First-principles data

| formula | space group | case | theory | result |
|---|---|---|---|---|
| eta-Mn3N2 | - | -0.8% axial strain in the [001] direction | PET-OMat-S (machine-learned potential) | highest Γ-point phonon frequency of the simulation cell 580.3 cm⁻¹ |
| K3Ag3As2 | R-3m, no. 166 | - | r2SCAN | highest Γ-point phonon frequency of the simulation cell 236.9 cm⁻¹ |
| InBr | Cmcm, no. 63 | - | PBEsol | highest Γ-point phonon frequency of the simulation cell 99.69 cm⁻¹ |
| Na2In4ICl5 | C2/m, no. 12 | - | PBEsol | highest Γ-point phonon frequency of the simulation cell 166.1 cm⁻¹ |
| Ba8Sb3As | Amm2, no. 38 | - | SevenNet-l3i5 (machine-learned potential) | highest Γ-point phonon frequency of the simulation cell 105.7 cm⁻¹; alloy formation enthalpy from the I4/mmm parent compounds Ba2As and Ba2Sb 4.323 meV per atom |
| La2Se2Po | C2/m | - | r2SCAN | highest Γ-point phonon frequency of the simulation cell 172.6 cm⁻¹ |
| Rb5TlC2O6F2 | Pm, no. 6 | - | r2SCAN | highest Γ-point phonon frequency of the simulation cell 1435 cm⁻¹ |
| AlTe | I4/mcm, no. 140 | - | PET-OMat-S (machine-learned potential) | highest Γ-point phonon frequency of the simulation cell 325.8 cm⁻¹ |
| K2ScSbTeS3 | Pm, no. 6 | - | r2SCAN | highest Γ-point phonon frequency of the simulation cell 283.2 cm⁻¹; alloy formation enthalpy from the P2/m parent compounds K2ScSbTe4 and K2ScSbS4 40.10 meV per atom |
| Ba2SrMn2O8 | R-3m | - | HSE06 | highest Γ-point phonon frequency of the simulation cell 894.9 cm⁻¹; max. atomic spin moment ms 1.621 μ_B |
| Ba4SnSiO8 | Pm, no. 6 | - | r2SCAN | highest Γ-point phonon frequency of the simulation cell 879.4 cm⁻¹ |
| BaCaN4 | C2 | - | SevenNet-l3i5 (machine-learned potential) | highest Γ-point phonon frequency of the simulation cell 1657 cm⁻¹ |